DFT results

r²SCAN+D3(BJ) gives VSb3Te8 (No. 166) a volume per atom of 31 Å³/atom.

GW (G0W0@PBE) predicts that Ga2AlAs3 (I-4m2) (-2.4% biaxial strain in the (001) plane) has a calculated Eg (direct) of 1.911 eV.

PBEsol gives Cd4SnSiO8 (P2/m) an electron band mass of 0.16 mₑ.

HSEsol gives In4S3Se2Te (No. 8) a calculated E_gap of 0.0 eV.

MVS gives Mo5NbTa4 (No. 123) ([100]–[001] shear strain: +1.5%) a near-Fermi-level density of states (DOS, window half-width ≈ 0.2 eV) of 0.685 states/eV per atom.

r2SCAN predicts that MgScTa (I4mm) (on the lattice of MgScZr) has a mean nearest-neighbour (NN) spacing of 3.069 Å and an average Ta-site bond length (12 nearest neighbors) of 3.136 Å.

r2SCAN gives PdCoZr2Si2 (No. 12) a θD from the mean sound velocity of 506.3 K.

PBEsol+DMFT predicts that VMnGaC (P-6m2) has a largest persistent d-electron local moment in the paramagnet of 0.891 μ_B, a largest instantaneous d-electron local moment of 2.113 μ_B and a quasiparticle mass enhancement of 1.852.

HSE12s predicts that AgMn3Ti8 (No. 123) has a calculated E_gap of 0.0 eV.

HSE06+D3 predicts that β-acetonitrile (C2H3N) has an electron band mass of 1.25 mₑ.

PET-OMat-S (machine-learned potential) gives PtRu2Zr3 (No. 123) ((001) biaxial strain, ε∥ = +3%, ε⊥ = 0) a ΔE vs. the undeformed cell of 35.74 meV/atom and an average in-plane stress (σxx + σyy)/2 (tensile > 0) of 9.958 GPa.

r2SCAN gives InCo2Mn (No. 225) (at the lattice parameters of MnCo2Al) a magnetic moment of 1.1 μ_B/atom.

LDA gives SrMgSn2Se4 (Cmmm) (-1.5% biaxial strain in the (100) plane) a ΔE vs. the undeformed cell of 4.181 meV/atom and an average in-plane stress (σxx + σyy)/2 (tensile > 0) of -1.795 GPa.

r2SCAN gives AlInZrLu (No. 99) a formation energy per atom of -0.4 eV per atom.

SG4 predicts that Pt6TiHf3 (No. 38) has a formation energy per atom of -1.0 eV per atom.

r2SCAN gives SiGe3N4O2 (P1) an electron band mass of 0.37 mₑ.